We ran r²SCAN on P at the Σ = 9 (114)[11̄0] symmetric tilt grain boundary in bcc W (interstitial solute, areal density 4.69 nm⁻²) (remark: the solute changed the boundary's structure) and found that its minimum P-W internuclear distance is 2.35 Å, its phosphorus solute charge by Bader partitioning is -1.17 e and its change in grain boundary normal expansion with respect to the clean boundary is 0.43 Å.